crystal & symmetry & system & method & remark & E_f [eV] \\
\hline
InY4S2 & P2_1/m & neutral missing yttrium atom (4-fold site), 28-atom cell, from the pure elements & BEEF-vdW & doubtful: it includes the strain energy of another functional's geometry & 2.14 \\
CrTi4CN4 & C2/m & neutral carbon on the nitrogen site (next to 2 Cr and 4 Ti), 30-atom cell, from the pure elements & PET-OMat-S (machine-learned potential) & not the ground state & 1.47 \\
Cu3Zr5 & P4/mmm & neutral missing zirconium atom (site 3 of 3), 32-atom cell, Cu-rich & PET-OMAD-S (machine-learned potential) & - & 2.26 \\
Al3Ta2Hf4C3 & C2/c & neutral missing hafnium atom (site 1 of 2), 24-atom cell, from the pure elements & GGA-PBEsol & - & 5.18 \\
SnInRu2 & P4/mmm & neutral missing tin atom, 32-atom cell, from the pure elements & SG4 & doubtful: it includes the strain energy of another functional's geometry & 3.87 \\
AgTi2ZrN & P4/mmm & neutral titanium on the silver site, 30-atom cell, from the pure elements & r2SCAN+D3(BJ)-ATM & - & 0.10 \\
W2V11 & R-3m & neutral missing tungsten atom, 52-atom cell, W-rich & SG4 & doubtful: it includes the strain energy of another functional's geometry & 6.12 \\
GaMg2Ba2 & C2/c & neutral gallium self-interstitial, 40-atom cell, from the pure elements & DFT-LDA & doubtful: it includes the strain energy of another functional's geometry & -0.13 \\
CdZn3Te4 & P1 & neutral Cd-on-Zn antisite (site 2 of 3), 32-atom cell, from the pure elements & SCAN+rVV10 & doubtful: it includes the strain energy of another functional's geometry & -0.07 \\
FeCr3Mn2O8 & R-3m & neutral missing manganese atom, 28-atom cell, from the pure elements & GGA-PBEsol & doubtful: the run may have ended in a false, metastable or unconverged electronic or spin state & 1.91 \\
Cd6HgS5Se2 & R3m & neutral Cd vacancy (site 6 of 6), 42-atom cell, from the pure elements & GGA-PBEsol & - & 3.87 \\
TaW3S3Se5 & Cm & neutral Se vacancy (site 1 of 5), 24-atom cell, from the pure elements & optB88-vdW & doubtful: it includes the strain energy of another functional's geometry & 3.08 \\
ScLaGe2O7 & C2 & neutral oxygen self-interstitial, 33-atom cell, from the pure elements & vdW-DF-cx & doubtful: it includes the strain energy of another functional's geometry & 1.02 \\
V3WTa2C6 & C2/m & neutral missing vanadium atom (site 1 of 2), 24-atom cell, from the pure elements & r2SCAN meta-GGA & - & 4.28 \\
IrCo6Ni & P-6m2 & neutral Co vacancy (site 1 of 2), 24-atom cell, from the pure elements & r2SCAN+rVV10 & - & 1.98 \\
Hf3TiO8 & P-43m & neutral Hf interstitial, 24-atom cell, from the pure elements & LAK & doubtful: it includes the strain energy of another functional's geometry & 5.24 \\
Hg6CdBeSe8 & P-42m & neutral hydrogen interstitial, 32-atom cell, from the pure elements & r2SCAN meta-GGA & doubtful: it includes the strain energy of another functional's geometry & 1.29 \\
Sn5AgAu6 & Pm & neutral missing tin atom (site 5 of 5), 24-atom cell, from the pure elements & PET-OMat-S (machine-learned potential) & - & 1.20 \\
Zn4Hg2STe5 & Cm & neutral missing zinc atom (site 4 of 4), 36-atom cell, from the pure elements & HSE06 hybrid DFT & doubtful: it includes the strain energy of another functional's geometry & 3.42 \\
HgCd2Se3 & R3 & neutral missing cadmium atom (site 2 of 2), 24-atom cell, from the pure elements & GGA-PBEsol & - & 3.10 \\
LaAg5 & F-43m & neutral Ag-on-La antisite, 24-atom cell, La-rich & DFT-LDA & doubtful: it includes the strain energy of another functional's geometry & 3.26 \\
Sr2CaPbTe4 & P2/m & neutral O interstitial, 32-atom cell, from the pure elements & GGA-PBEsol & - & -1.62 \\
SnGe6STe6 & Cm & neutral missing tellurium atom (site 5 of 6), 42-atom cell, from the pure elements & optPBE-vdW & doubtful: it includes the strain energy of another functional's geometry & 1.87 \\
Ta3Sr2NaO9 & P-3m1 & neutral sodium on the tantalum site (site 1 of 2), 45-atom cell, from the pure elements & r2SCAN meta-GGA & - & -0.20 \\